Calculated properties

| formula | space group | system | theory | result |
|---|---|---|---|---|
| Pt2CuGa | Cmmm | - | PBEsol | lowest optical phonon at the zone centre (negative if imaginary) -35.02 cm⁻¹ |
| CuLi4NI2 | Immm | - | HSE06 | lowest optical phonon at the zone centre (negative if imaginary) 55.08 cm⁻¹ |
| Al2Ga2N3Sb | P3m1 | under an applied pressure of 5 GPa | r²SCAN | lowest optical phonon at the zone centre (negative if imaginary) 31.64 cm⁻¹ |
| TiWSiN | Pmm2 | - | PBEsol | lowest optical phonon at the zone centre (negative if imaginary) 121.1 cm⁻¹; electron-phonon coupling constant λ 0.370; electrons' mean free path at 300 K 6.204 nm |
| β-HgS | F-43m | +1% uniaxial strain along [001] | r²SCAN | lowest optical phonon at the zone centre (negative if imaginary) 155.8 cm⁻¹ |
| AgPtTi6 | Pm-3 | - | PET-OMAD-S (machine-learned potential) | lowest optical phonon at the zone centre (negative if imaginary) 120.7 cm⁻¹ |
| ZnNaSO4F | C2/c | - | r²SCAN | lowest optical phonon at the zone centre (negative if imaginary) 22.47 cm⁻¹ |
| ordered MgGe0.5Si0.5As2 | I-4 | - | HSE06 | lowest optical phonon at the zone centre (negative if imaginary) 80.14 cm⁻¹ |
| AlRhMg | P-62m | - | PET-MAD-S 1.6 (machine-learned potential) | lowest optical phonon at the zone centre (negative if imaginary) 114.6 cm⁻¹ |
| PtCaSe6 | P-1 | with the lattice vectors of BaPtSe6 | r²SCAN | lowest optical phonon at the zone centre (negative if imaginary) -60.88 cm⁻¹ |
| RhZr2Mg | P4mm | - | PET-OMAD-S (machine-learned potential) | lowest optical phonon at the zone centre (negative if imaginary) 121.9 cm⁻¹ |
| SrGdZn2Ga2 | P-3m1 | - | PBEsol | lowest optical phonon at the zone centre (negative if imaginary) 80.21 cm⁻¹ |
| RuIrGe2 | P4/mmm | - | PBEsol | lowest optical phonon at the zone centre (negative if imaginary) 93.53 cm⁻¹ |
| MoAs2 | P63/mmc | - | HSE12s | lowest optical phonon at the zone centre (negative if imaginary) 65.67 cm⁻¹ |
| Rh5W3 | Amm2 | - | PBEsol | lowest optical phonon at the zone centre (negative if imaginary) 101.2 cm⁻¹ |
| BNbO4 | F-43m | (001) plane strained biaxially by +2%, remaining dimensions unchanged | r²SCAN | lowest optical phonon at the zone centre (negative if imaginary) 117.0 cm⁻¹; mean electronic relative permittivity 2.706; long-wavelength refractive index (mean over directions) 1.645; birefringence (extraordinary less ordinary index) -0.014 |
| CClF3 | Cmc21 | under an applied pressure of 6 GPa | BLYP+D3(BJ) | lowest optical phonon at the zone centre (negative if imaginary) 54.24 cm⁻¹ |
| Mn3VNb2 | P4/mmm | ε_biax = +2% in the (110) plane | PBEsol | lowest optical phonon at the zone centre (negative if imaginary) 92.77 cm⁻¹ |
| Cu2TaMg | Pmmm | - | PET-MAD-S 1.6 (machine-learned potential) | lowest optical phonon at the zone centre (negative if imaginary) 129.6 cm⁻¹ |
| YPd3P | I4mm | - | PET-OMAD-S (machine-learned potential) | lowest optical phonon at the zone centre (negative if imaginary) 103.0 cm⁻¹ |
| Ta6C5 | C2/m | ε_biax = -1% in the (001) plane | r²SCAN | lowest optical phonon at the zone centre (negative if imaginary) 117.6 cm⁻¹ |
| Cd3S2Se | Cmc21 | - | r²SCAN | lowest optical phonon at the zone centre (negative if imaginary) 38.96 cm⁻¹; mean lattice thermal conductivity at 300 K 7.868 W/(m K); mean lattice thermal conductivity at 300 K with a single isotope of each element 8.063 W/(m K) |
| Sr2Mg2SiGe | P4mm | - | PBEsol | lowest optical phonon at the zone centre (negative if imaginary) 95.82 cm⁻¹ |
| ScInO3 | Imma | - | MACE-MPA-0 (machine-learned potential) | lowest optical phonon at the zone centre (negative if imaginary) 48.34 cm⁻¹ |
| L12 InNi3 | - | - | r²SCAN | lowest optical phonon at the zone centre (negative if imaginary) 137.9 cm⁻¹ |
| GaRuMg | Pmmm | (100) plane strained biaxially by +2.4%, remaining dimensions unchanged | r²SCAN | lowest optical phonon at the zone centre (negative if imaginary) 139.4 cm⁻¹ |
| SnRh2Y | I4/mmm | +4.5% shear deformation between [110] and [001] | PBEsol | lowest optical phonon at the zone centre (negative if imaginary) 116.2 cm⁻¹ |
| RePbF6 | R-3 | - | PBEsol | lowest optical phonon at the zone centre (negative if imaginary) 71.33 cm⁻¹ |
| ZrSrP2O8 | C2/m | - | r2SCAN+D3(BJ) | lowest optical phonon at the zone centre (negative if imaginary) -44.73 cm⁻¹; mean electronic relative permittivity 2.920; long-wavelength refractive index (mean over directions) 1.709 |
| WO2Cl2 | Pmc21 | ε_biax = -3% in the (100) plane | LDA | lowest optical phonon at the zone centre (negative if imaginary) -59.60 cm⁻¹ |
| TaSe2H | R3m | - | HSE06+D3 | lowest optical phonon at the zone centre (negative if imaginary) 162.7 cm⁻¹ |
| InAuTi | F-43m | - | PBEsol | lowest optical phonon at the zone centre (negative if imaginary) 168.4 cm⁻¹; birefringence (extraordinary less ordinary index) 0.000 |